Calculated properties

Within rev-vdW-DF2//r2SCAN+rVV10, the etch reaction ScF3(s) + 2 HI(g) → ScFI2(g) + 2 HF(g) of bulk ScF3 (Pm-3m) (remark: only r2SCAN+rVV10 has a lab check's verdict) is found to have an overall reaction energy per atom removed of 3.80 eV.
HF on the fluorinated β-Ga$_2$O$_3$(010) surface carrying 2.9 terminal and 8.7 bridging F atoms per nm² (not dissociated, surface concentration 0.73E14 cm-2) was studied in r2SCAN+rVV10 (remark: the surface is metastable, as it has a lower form), where its deformation energy of the surface equals 0.35 eV, its deformation energy of the adsorbate equals 0.32 eV, its interaction energy of the deformed adsorbate and surface equals -2.04 eV, its nonlocal dispersion term of the adsorption energy equals -0.10 eV, its zero-point energy change on adsorption equals 0.07 eV and its highest harmonic wavenumber of the adsorbate equals 2099 cm-1.
Within r2SCAN on HSE06 geometries, the arsenic–vacancy pair (AsC–VC) in C (carbon) (Fd$\bar{3}$m) (charge +1, spin 1, about D3d symmetry, nucleus: As with 6 C at 2.02 Å, part of the defect, 2.02 Å from the atom with the most spin) (remark: the isotropic part lacks core polarization; in a test radical the isotropic part was over 25% off the all-electron value) is found to have an isotropic ⁷⁵As hyperfine coupling a of -180 MHz and an axial ⁷⁵As hyperfine coupling b (A∥ = a + 2b) of 3.06 MHz.
Within ωB97X-D3(BJ), gaseous CoCp(PH3)⁻ (doublet, anion of: (cyclopentadienyl)(phosphine)cobalt) is found to have a zero-point energy of 2.961 eV.
Within hybrid DFT (HSE06), germanium on the hafnium site (GeHf) in hafnon (hafnium orthosilicate) (most stable configuration of each charge state) (remark: not checked against measurements) is found to have a relaxation volume (charge 0) of -8.6 Å³, a slope of the formation energy with tensile biaxial strain in the (001) plane (charge 0) of 311 meV/%, a slope of the formation energy with tensile strain under uniaxial stress along [100] (charge 0, minimum over orientations) of 131 meV/% and a slope of the formation energy with tensile strain under uniaxial stress along [100] (charge 0, maximum over orientations) of 164 meV/%.
Within RPBE on r2SCAN+rVV10 geometries, one Co atom on free-standing monolayer 1H-MoTe2 with two Te vacancies, one in each face and as close as they can be (remark: the same calculation in r2SCAN+rVV10 missed its lab check) is found to have a binding energy (at its deepest site, against the free atom, positive if bound) of 2.83 eV, an energy relative to the free atom (at the transition state for passing through) of -2.59 eV, an energy relative to an adatom on the pristine sheet (at its deepest site) of -1.20 eV and an energy relative to an adatom on the pristine sheet (at the transition state for passing through) of -0.96 eV.
the oxidation of GeH$_3$–SiH$_3$ (SiGe model cluster) at the Ge–Si bond by CH3COOOH(aq) (alternative path (not the lowest found) via multi-step oxidation, 3 extra explicit waters, 1 M etchant) was studied in LC-ωPBE-D3(BJ)/SMD//B3LYP-D4 (remark: this method missed its lab check; ωB97M-V's barriers for Ge and SiGe are far above those from measured etch rates), where its Gibbs energy barrier at 25 °C (largest rise from the reactants or any minimum reached first) equals 137.7 kJ/mol.
A Zn atom (in C2H5Zn; bonded to C, and to 3 Cu of the surface) of reacted ZnEt2 (split into C2H5Zn (on Cu) and C2H5 (on Cu)) on bare Cu(111) (coverage 0.67 per nm²) was studied in RPBE ΔSCF on r2SCAN+rVV10 geometries (remark: its lab check passed, but had no case like this; its calibration, in a metal, may not carry over; other products may be lower), where its core-level Zn 2p3/2 binding energy (from the Fermi level, calibrated to one measured line) equals 1021.29 eV.
H at the (10-12)[1-210] symmetric tilt grain boundary in hcp Ru (interstitial, 1.46 solute atoms per nm²) was studied in r2SCAN + Landauer transport (remark: this method missed its lab check on pure metals' clean boundaries; may not be converged), where its specific resistance added to the clean boundary's equals -0.003 fΩ m², its specific resistance equals 0.541 fΩ m², its mean electron reflection probability equals 48.5 % and its Landauer conductance per area equals 0.8971 ×10¹⁵ S/m².
An O atom (bonded to 1 In and 3 Ga; to 1 In and 2 Ga without the defect; 3.71 Å from the defect) at an O vacancy holding one H (charge +1; as H on metal; the missing O was bonded to 3 Ga; nearest metals Ga at 1.7 Å, Ga at 2.0 Å, Ga at 2.2 Å, Ga at 3.5 Å and Ga at 3.5 Å) in amorphous In-Ga-Zn oxide (In:Ga:Zn = 1:3:2) was studied in HSE06 on r2SCAN geometries (remark: such values missed their lab check; a learned potential made the glass), where its quadrupole coupling C_Q of ¹⁷O equals 2.85 MHz.
An O atom (neighbours Ga at 1.85 Å (which has 4 O), Zn at 1.97 Å (4 O), Ga at 2.09 Å (5 O), Zn at 2.11 Å (6 O); 2.4 Å from the defect) at interstitial H (charge 0; as H on metal; nearest metals Zn at 1.7 Å, Ga at 2.2 Å, Zn at 2.8 Å, Ga at 2.8 Å and Ga at 3.0 Å) in amorphous InGaZnO$_4$ (a-InGaZnO$_4$) was studied in DFT (r2SCAN) (remark: a learned potential made the glass; this form is never the stable one in HSE06), where its isotropic ¹⁷O hyperfine coupling equals -26.3 MHz, its principal ¹⁷O hyperfine value (smallest in size) equals -15.3 MHz, its principal ¹⁷O hyperfine value (middle in size) equals -15.5 MHz and its principal ¹⁷O hyperfine value (largest in size) equals -48.2 MHz.
An O atom (bonded to 1 In and 2 Ga; 3.84 Å from the defect) at interstitial H (charge +1; as a hydroxyl; nearest metals In at 2.4 Å, In at 2.5 Å, Ga at 2.6 Å, In at 2.8 Å and In at 3.0 Å) in amorphous 2:1:1 indium-gallium-zinc oxide was studied in DFT (r2SCAN) (remark: such values missed their lab check; a learned potential made the glass), where its quadrupole coupling C_Q of ¹⁷O equals 4.86 MHz and its field-gradient asymmetry η equals 0.29.
Within rev-vdW-DF2, the reaction Co(iPr-amd)* + O* → Co(CH3CH(CH2)NC(CH3)NCH(CH3)CH3)* + OH* on Co(0001) (iPr-amd: N,N'-diisopropylacetamidinate) (remark: this method missed its lab check) is found to have an activation barrier from the separately adsorbed reactants of 1.52 eV.
ZrCl$_4$ on the 0.5 ML threefold-O (2×1) precovered W(110) surface (not dissociated, surface concentration 0.88E14 cm-2) was studied in r2SCAN+rVV10 (remark: at best metastable, as a reacted form is lower in r2SCAN+rVV10), where its deformation energy of the surface equals 0.55 eV, its deformation energy of the adsorbate equals 2.36 eV, its interaction energy of the deformed adsorbate and surface equals -5.19 eV, its nonlocal dispersion term of the adsorption energy equals -0.77 eV, its zero-point energy change on adsorption equals 0.03 eV and its highest harmonic wavenumber of the adsorbate equals 390 cm-1.
a free-standing (-111) film of 5 cation layers cut from monoclinic (P21/c) HfO2 (at +3% biaxial strain, bare) was studied in LDA on r2SCAN+rVV10 geometries (remark: not checked against measurements), where its surface energy (mean of both faces, relative to the equally strained crystal) equals 1.50 J/m², its energy relative to the bulk monoclinic (P21/c) phase without strain equals 547.9 meV per cation, its energy of the equally strained crystal that it was cut from relative to the bulk monoclinic (P21/c) phase without strain equals 114.7 meV per cation and its magnitude of the difference between its faces' vacuum levels equals 0.00 eV.
Within r2SCAN+rVV10, P42/nmc tetragonal ZrO$_2$ containing 12.5% silicon on the metal sites (relaxed lattice parameters and positions (zero stress), one Zr$_{28}$Si$_4$O$_{64}$ SQS, no configurational averaging) (remark: not checked against measurements; the tetragonal cell is distorted, and is tetragonal only on average) is found to have a shortest edge of the pseudocubic cell of 5.040 Å, a middle edge of the pseudocubic cell of 5.048 Å and a longest edge of the pseudocubic cell of 5.246 Å.
a free-standing Hf$_{0.5}$Zr$_{0.5}$O$_2$ slab (parent phase: polar orthorhombic Pca21, orientation: (101), cation layers: 8) (polarization along c, alternating Hf and Zr planes, 2 F⁻ adsorbed on the positive surface and as many O replaced by F on the negative surface per 37 Å² cell) was studied in r2SCAN+rVV10 (remark: not checked against measurements; it may have no barrier to the lower form; only metastable), where its mean bond length of F bound to 3 cations (inside the film) equals 2.27 Å and its mean Bader charge of F bound to 3 cations (inside the film) equals -0.81 e.
Within ωB97M-V//ωB97X-D3(BJ), the dissociation of gaseous NbO(NH$_2$)⁻ into NbO⁻ and NH$_2$ (remark: not checked against measurements; a ground state's spin is unsure) is found to have a dissociation energy at 0 K of 3.50 eV.
Within r2SCAN+rVV10, a surface Rh atom (bonded to 9 Rh, and to I of the adsorbate; level with the adsorbate-free surface's top heavy atom; one of 9 alike) beside reacted SiI4 (split into ISi (on Rh) and 3 × I (on Rh)) on bare Rh(111) surface (1.01 nm⁻² coverage) (remark: other products may be lower) is found to have a shortest bond length Rh-Rh of 2.64 Å, a longest bond length Rh-Rh of 2.77 Å and a bond length Rh-I (to the adsorbate) of 2.69 Å.
Within LAK on r2SCAN geometries, 4H-SiC (P63mc) with B on 2.08% of the C sites (1.0×10²¹ cm⁻³) (periodic array of neutral dopants, site beside 4 Si (quasi-cubic), at the undoped r2SCAN lattice, site symmetry 3m, no spin-orbit coupling) (remark: not checked against measurements; another form is close in energy, and other methods may prefer it) is found to have a Fermi level below the valence band edge (undoped host with as many holes in jellium) of 0.165 eV.
gaseous LaHCl2 (name: dichlorohydridolanthanum) was studied in ωB97X-D3(BJ), where its harmonic wavenumber (mode 1 of 6 in ascending order) equals 60 cm-1, its harmonic wavenumber (mode 2 of 6 in ascending order) equals 150 cm-1, its harmonic wavenumber (mode 3 of 6 in ascending order) equals 319 cm-1, its harmonic wavenumber (mode 4 of 6 in ascending order) equals 331 cm-1, its harmonic wavenumber (mode 5 of 6 in ascending order) equals 426 cm-1 and its harmonic wavenumber (mode 6 of 6 in ascending order) equals 1416 cm-1.
Ni(CO)(PH$_3$)⁺ → CO⁺ + Ni(PH$_3$) (gas phase) was studied in ωB97M-V//ωB97X-D3(BJ) (remark: not checked against measurements; unsure, as CCSD(T) disagrees; the double hybrid and the other functionals disagree), where its dissociation energy at 0 K equals 9.76 eV.
sulfur at the Σ9 (221)[1$\bar{1}$0] symmetric tilt grain boundary in fcc iridium (one solute per 0.89 nm² of boundary area) was studied in RPBE (remark: only its sign in r2SCAN was checked against measurements), where its Rice-Wang change in the work of separation per solute atom (negative if embrittling) (solute at its most stable site on either fracture surface) equals -3.45 eV.
Within RPBE//rev-vdW-DF2, the splitting of SiCl$_3$N(CH$_3$)$_2$* into N(CH$_3$)$_2$* and SiCl$_3$* on the TaSi$_2$(10$\bar{1}$2) surface with silicon as the outermost layer (remark: the reactant is unbound in this method, so this means little) is found to have an activation barrier from the adsorbed reactant of 1.64 eV.